La4Pb3 in #148; DFT (PBEsol); C33 52.73 GPa; C44 27.40 GPa; VRH Poisson's ratio 0.313; longitudinal wave speed cL in a polycrystal 2.892 km s⁻¹; transverse acoustic velocity vT in polycrystalline form 1.509 km s⁻¹; elastic Debye temperature θD 156.8 K